Simulation summary

| crystal | case | functional | remark | segregation energy from the film's middle (negative if favorable) [eV per Y] |
|---|---|---|---|---|
| substrate-free HfO2 film 6 cation layers thick, cut parallel to the (101) plane of the tetragonal P42/nmc crystal | indexed on a 3.6 × 3.6 × 5.2 Å cell, 1×2 cell, bare, doped with 2 Y for Hf and 1 O vacancy per 89 Å² cell, dopants in the outermost cation layer | r2SCAN+rVV10 | this method missed its lab check; the doped film is only metastable; the doped film is only metastable with the dopants in the middle | -0.891 |
| freestanding Hf0.5Zr0.5O2 membrane with (-111) faces and 6 cation layers, derived from the monoclinic P21/c polymorph | Hf and Zr in alternate planes, bare, doped with 2 Y for Hf and 1 O vacancy per 44 Å² cell, dopants in the second cation layer | one-shot HSE06 on r2SCAN+rVV10 orbitals and geometries | the same calculation in r2SCAN+rVV10 missed its lab check; includes a move of the O vacancy to the surface | -0.512 |
| a free-standing (-111) film of 6 cation layers cut from monoclinic (P21/c) ZrO2 | bare, doped with 2 Y for Zr and 1 O vacancy per 44 Å² cell, dopants in the outermost cation layer | PBEsol on r2SCAN+rVV10 geometries | the same calculation in r2SCAN+rVV10 missed its lab check | -0.949 |
| freestanding (0001)-oriented α-Al2O3 (corundum structure, R-3c) film 7 cation layers thick | indexed on a 4.8 × 4.8 × 13.0 Å cell, 2×2 cell, bare, doped with 1 Y for Al per 78 Å² cell, dopants in the outermost cation layer | r2SCAN on r2SCAN+rVV10 geometries | the same calculation in r2SCAN+rVV10 missed its lab check | -2.133 |